Computed values

monoclinic BiScO<sub>4</sub> [P2/c] / evGW0 from r2SCAN / evGW0 direct band gap 3.22 eV
Cd5SeS4 [R3m] / evGW0 from r2SCAN / evGW0 direct band gap 2.12 eV